First-principles data

- CaAuInGa [C2/m], at 4.5 GPa: DFT-PBEsol density of states within about 0.2 eV of the Fermi level 0.306 states/eV per atom
- Ti3Pb [Cmcm]: DFT (r2SCAN) density of states within about 0.2 eV of the Fermi level 0.965 states/eV per atom
- VTaRh6 [P4/mmm]: DFT (r2SCAN) density of states within about 0.2 eV of the Fermi level 0.486 states/eV per atom
- AlZn2Mo [P4/mmm, no. 123], under +4.5% shear between [100] and [001]: DFT (LDA) density of states within about 0.2 eV of the Fermi level 0.645 states/eV per atom, mean Fermi velocity 3.369 10⁵ m/s, energy relative to the unstrained cell 9.541 meV/atom, shear stress 4.929 GPa
- HgRh2Nb [I4/mmm, no. 139]: hybrid DFT (HSE06) density of states within about 0.2 eV of the Fermi level 0.343 states/eV per atom, mean Fermi velocity 6.872 10⁵ m/s, shear modulus (Hill average) 85.46 GPa, Young's modulus (Hill average) 227.6 GPa, elastic constant C11 281.8 GPa, elastic constant C12 183.4 GPa
- BaIrPdO6 [P312]: DFT (LDA) density of states within about 0.2 eV of the Fermi level 0.616 states/eV per atom, spin polarisation near the Fermi level 6.37 %, largest spin moment on one atom 1.033 μB
- ZrTiAl6 [P4/mmm]: AM05 (remark: doubtful) density of states within about 0.2 eV of the Fermi level 0.557 states/eV per atom
- W6NbTa [P4/mmm, no. 123]: MS2 density of states within about 0.2 eV of the Fermi level 0.370 states/eV per atom
- AgPdLaCa [F-43m, no. 216]: r2SCAN-L density of states within about 0.2 eV of the Fermi level 0.670 states/eV per atom, mean Fermi velocity 5.031 10⁵ m/s
- PbZnAs2 [R3m, no. 160], using the ZnSnAs2 cell parameters: DFT-PBEsol density of states within about 0.2 eV of the Fermi level 0.125 states/eV per atom
- SnWTiHf [P4mm, no. 99]: r2SCAN+SOC density of states within about 0.2 eV of the Fermi level 0.519 states/eV per atom, mean Fermi velocity 3.438 10⁵ m/s
- SiSe2F5 [C2/m], +0.75% shear strain between [100] and [010]: HSE06+D3(BJ) density of states within about 0.2 eV of the Fermi level 0.083 states/eV per atom, energy relative to the unstrained cell 0.072 meV/atom, shear stress 0.230 GPa
- IrNb4 [I4/m, no. 87]: SOGGA11 density of states within about 0.2 eV of the Fermi level 0.653 states/eV per atom
- Al3Co4Mo [P4/mmm, no. 123]: PBEsol+SOC density of states within about 0.2 eV of the Fermi level 0.472 states/eV per atom, largest spin moment on one atom 0.750 μB, largest orbital moment on one atom, in size 0.021 μB
- AlIr [Pm, no. 6], using the AgAl cell parameters: DFT (LDA) (remark: doubtful: the average over energy may be far from the value at the Fermi level itself, and can even change the other way) density of states within about 0.2 eV of the Fermi level 0.400 states/eV per atom
- VNi5 [F-43m]: rMS-RPBEl density of states within about 0.2 eV of the Fermi level 0.779 states/eV per atom
- RhNb [Cmmm, no. 65]: r2SCAN+D3(BJ) density of states within about 0.2 eV of the Fermi level 0.860 states/eV per atom, mean Fermi velocity 4.096 10⁵ m/s
- AgLiMg2 [Fm-3m, no. 225], using the Mg2PtAg cell parameters: DFT (r2SCAN) density of states within about 0.2 eV of the Fermi level 0.305 states/eV per atom, mean Fermi velocity 11.01 10⁵ m/s, Drude plasma energy (mean over directions) 7.916 eV, resistivity times mean free path, ρλ (mean over directions) 9.156 10⁻¹⁶ Ω m²
- Sn4C5 [I4/m, no. 87]: hybrid DFT (HSE06) density of states within about 0.2 eV of the Fermi level 0.429 states/eV per atom
- Sc2SbTe [R-3m, no. 166]: SCAN density of states within about 0.2 eV of the Fermi level 0.517 states/eV per atom, mean Fermi velocity 4.877 10⁵ m/s
- MoMn3 [Immm, no. 71], -0.8% equibiaxial strain in (001): optB86b-vdW density of states within about 0.2 eV of the Fermi level 1.387 states/eV per atom, mean Fermi velocity 2.452 10⁵ m/s, spin polarisation near the Fermi level 45.21 %, largest spin moment on one atom 1.499 μB
- CuIr2Ba [R3m, no. 160], -3.6% equibiaxial strain in (0001): DFT (r2SCAN) density of states within about 0.2 eV of the Fermi level 0.930 states/eV per atom, mean Fermi velocity 2.913 10⁵ m/s, energy relative to the unstrained cell 72.85 meV/atom, mean in-plane stress, positive in tension -14.80 GPa
- Al3PtRu2 [Cmmm, no. 65]: DFT (r2SCAN) density of states within about 0.2 eV of the Fermi level 0.218 states/eV per atom
- hcp Ru [P63/mmc], +1.5% uniaxial strain along [11-20]: DFT-PBEsol density of states within about 0.2 eV of the Fermi level 0.790 states/eV per atom, mean Fermi velocity 6.568 10⁵ m/s, energy relative to the unstrained cell 4.848 meV/atom, uniaxial stress, positive in tension 7.555 GPa
- Ti2W7 [P-3m1]: LAK density of states within about 0.2 eV of the Fermi level 0.680 states/eV per atom
- Cu2PtCa [R3m, no. 160], using the CaNiCu2 cell parameters: SOGGA density of states within about 0.2 eV of the Fermi level 0.388 states/eV per atom, mean Fermi velocity 5.901 10⁵ m/s
- Pt2Ta5Ti [P-4m2, no. 115]: hybrid DFT (HSE06) density of states within about 0.2 eV of the Fermi level 0.567 states/eV per atom
- epsilon-Cu3Sn [Pmmn], +1.6% biaxial strain in the (001) plane: optB86b-vdW density of states within about 0.2 eV of the Fermi level 0.257 states/eV per atom
- In4NSb3 [Pmm2, no. 25]: DFT (r2SCAN) density of states within about 0.2 eV of the Fermi level 0.102 states/eV per atom
- Sn2Pt [Pnnm, no. 58]: DFT-PBEsol density of states within about 0.2 eV of the Fermi level 0.468 states/eV per atom
- SnInMg2Sr [I4mm, no. 107]: optB88-vdW density of states within about 0.2 eV of the Fermi level 0.263 states/eV per atom
- YRhSi [P4/nmm]: DFT-PBEsol density of states within about 0.2 eV of the Fermi level 0.643 states/eV per atom, shear modulus (Hill average) 69.98 GPa, Young's modulus (Hill average) 175.4 GPa, elastic constant C11 217.8 GPa, elastic constant C12 93.35 GPa, elastic constant C13 79.38 GPa